Computed values

We ran r2SCAN+rVV10 on MgGa2SiAs4 in I-42m and found that its total magnetic moment per atom is 0.0 μB/atom.
We ran diffusion Monte Carlo on cohesion (with LDA's fixed nodes, against r2SCAN) on MgAlON in Pca21 and found that its diffusion Monte Carlo correction to the cohesive energy is 0.00 eV per atom.
When cubic FeRh7 in Fm-3m, #225 is calculated with r2SCAN, the volumetric mass density is 11.84 g/cm3, the ΔE vs. competing phases is -6 meV/atom, the E_coh is 5.41 eV per atom and the D(EF) is 0.90 per eV per atom.
We ran r2SCAN on tetragonal La5Ag3 in P4/mmm, #123 and found that its mean atomic volume is 31 Å³ per atom.
We ran diffusion Monte Carlo on cohesion (with LDA's fixed nodes) on rhombohedral aluminum carbide and found that its DMC atomization energy per atom is 5.50 eV per atom.
We ran r2SCAN on orthorhombic ZrIrAs in Pnma, #62 and found that its shear elastic modulus is 89 GPa and its modulus of elasticity in tension is 233 GPa.
When In2AlP3 in Imm2 is calculated with AFQMC on the volume (with the RPA's size correction), the V_AFQMC is 23.50 Å³ per atom, the ΔV/V (AFQMC − DFT) is -1.4 % and the auxiliary-field QMC bulk modulus B is 80.2 GPa.
We ran r2SCAN on ScNi3 in Pm-3m and found that its volumetric mass density is 7.41 g/cm3, its ΔE vs. competing phases is 38 meV/atom, its E_coh is 4.86 eV per atom and its D(EF) is 0.72 per eV per atom.
We ran derived from r2SCAN and from the RPA on formation and cohesion (on r2SCAN's orbitals) on titanium nitride and found that its formation energy difference (RPA − DFT) is 0.183 eV per atom.
We ran r2SCAN on ferroelectric rubidium dihydrogen phosphate in Fdd2, #43 and found that its volumetric mass density is 2.85 g/cm3, its ΔE vs. competing phases is -17 meV/atom and its E_coh is 4.48 eV per atom. Experiment gives RbH2PO4 (I-42d) a density of 2.805 g/cm³ (single crystal).
When NaSbTe2 in R-3m is calculated with r2SCAN, the mean atomic volume is 32 Å³ per atom.
When tetragonal Fe4CoSi in P4/mmm, #123 is calculated with r2SCAN, the volumetric mass density is 7.70 g/cm3, the ΔE vs. competing phases is 69 meV/atom, the E_coh is 4.84 eV per atom and the D(EF) is 0.52 per eV per atom.
When hexagonal Sc2Al in P63/mmc, #194 is calculated with the RPA on formation and cohesion (on r2SCAN's orbitals), the RPA formation energy is -0.38 eV per atom and the E_coh (RPA) is 4.07 eV per atom.
When monoclinic Co2GeP(0 1 1) surface in P21/c, #14 (spin polarisation off) is calculated with r2SCAN, the surface energy γ is 1.8 J/m^2.
We ran r2SCAN on cubic Mn2Fe21B6(1 0 0) surface in Fm-3m, #225 and found that its surface energy γ is 2.6 J/m^2.
When orthorhombic Lu4CoGe8 in Pmm2, #25 is calculated with r2SCAN, the ΔHf is -0.6 eV per atom.